First-principles data

With DFT (r2SCAN), we obtain for In2 Ir2 Pd1 Ti3 Zn1 [Amm2] a formation energy of -0.6 eV/atom.

Calculations on Co4Se7S [R3] with SCAN (remark: doubtful: it includes the strain energy of another functional's geometry) yield a formation energy of -0.3 eV/atom.